Computed values

When MnAsSe4 [C2/m] is calculated with r²SCAN+rVV10, the nearest-neighbour Mn–Se distance is 2.46 Å and the nearest-neighbour As–Se distance is 2.58 Å.
We ran r²SCAN on AgZn2BO4 [I-42m] and found that its nearest-neighbour B–O distance is 1.49 Å, its nearest-neighbour Zn–O distance is 1.99 Å and its nearest-neighbour Ag–O distance is 2.33 Å.
We ran r²SCAN on CuMnCrS4 [Imma] and found that its nearest-neighbour Cu–S distance is 2.26 Å, its nearest-neighbour Mn–S distance is 2.37 Å and its nearest-neighbour Cr–S distance is 2.39 Å.
When CaMnTeO6 [P312] is calculated with r²SCAN+U, the nearest-neighbour Mn–O distance is 1.91 Å, the nearest-neighbour Te–O distance is 1.93 Å and the nearest-neighbour Ca–O distance is 2.38 Å.